Formula & System & Theory & Remark & Result \\
\hline
interstitial Si near the interface of HfO2/SiO2 on Si(001) & 2.5 Å into the amorphous HfO2 from interface 2, the first interface of SiO2 with HfO2, bonded to 1 Hf + 3 O at charge +2, bonded to 1 Hf + 3 O at charge 0 & HSE06 & one site in one model; one charge is only metastable; the glass itself may hold the carrier; includes a wider rearrangement of the stack; not converged with the cell's size; this method missed its lab check & transition level above valence band of Si (+2/+1) 1.63 eV; transition level below conduction band of Si (+2/+1) -0.50 eV; transition level above valence band of amorphous SiO2 (+2/+1) 5.13 eV; transition level below conduction band of amorphous SiO2 (+2/+1) 2.34 eV; transition level above valence band of amorphous HfO2 (+2/+1) 4.82 eV; transition level below conduction band of amorphous HfO2 (+2/+1) 0.74 eV \\
an O vacancy near the interface of Hf0.5Zr0.5O2/SiO2 on Si(001) & 0.6 Å into the amorphous SiO2 from interface 2, the first interface of SiO2 with Hf0.5Zr0.5O2, at a site bonded to 2 Si & HSE06 & one site in one model; one charge is only metastable; the carrier is trapped on other atoms nearby; not converged with the cell's size; this method missed its lab check & transition level above valence band of Si (+1/0) -1.76 eV; transition level below conduction band of Si (+1/0) 2.89 eV; transition level above valence band of amorphous SiO2 (+1/0) 1.75 eV; transition level below conduction band of amorphous SiO2 (+1/0) 5.72 eV; transition level above valence band of amorphous Hf0.5Zr0.5O2 (+1/0) 1.34 eV; transition level below conduction band of amorphous Hf0.5Zr0.5O2 (+1/0) 3.97 eV \\
near-interface N_Si in the HfO$_2$/Si(001) system & 1.8 Å deep in Si, interface 1, top HfO$_2$/Si(001) interface & HSE06 & one site in one model; a metastable level; includes a wider rearrangement of the stack; its rebonding leaves an atom further out short of a bond; this method missed its lab check & transition level above valence band of Si (-2/-3) 0.89 eV \\
oxygen vacancy near the Si$_4$O$_5$N$_2$/Si(001) interface & 0.6 Å into the a-Si$_4$O$_5$N$_2$ from interface 1 & HISS & one site in one model; a metastable level in HSE06; the same calculation in HSE06 missed its lab check & transition level above valence band of Si (+2/+1) 0.06 eV \\
H interstitial near the Si(110) interface with SiO$_2$ & 0.3 Å into Si from interface 1, 1 Si bonds at q = +1, 1 Si bonds at q = -1 & HSE06 & one site in one model; this method missed its lab check & transition level above valence band of Si (+1/-1) 0.93 eV; transition level below conduction band of Si (+1/-1) 0.19 eV; transition level above valence band of amorphous SiO2 (+1/-1) 4.47 eV; transition level below conduction band of amorphous SiO2 (+1/-1) 3.01 eV \\
Cu on Si's site near the interface of pseudomorphic Si0.75Ge0.25 on Si(001) & 2.0 Å deep in Si$_{0.75}$Ge$_{0.25}$, measured from interface 1, 4-fold coordinated by Si & HSE06 & one site in one model; one charge is only metastable & transition level above valence band of Si (-2/-3) 1.34 eV; transition level below conduction band of Si (-2/-3) -0.21 eV \\
near-interface N_Si in the Si$_3$N$_4$/Si(001) system & 4.3 Å deep in Si, measured from interface 1 & r2SCAN & one site in one model; a metastable level in HSE06; the same calculation in HSE06 missed its lab check & transition level above valence band of Si (0/-1) 0.62 eV \\
an O vacancy near the interface of Al2O3 on Si(001) & 2.3 Å into the amorphous Al2O3 from interface 2, the lower (001) face of Si against Al2O3, at a site bonded to 3 Al & HSE06 & one site in one model; one charge is only metastable; the glass itself may hold the carrier; includes a wider rearrangement of the stack; this method missed its lab check & transition level above valence band of Si (+1/0) 1.25 eV; transition level below conduction band of Si (+1/0) -0.12 eV; transition level above valence band of amorphous Al2O3 (+1/0) 4.49 eV; transition level below conduction band of amorphous Al2O3 (+1/0) 0.95 eV \\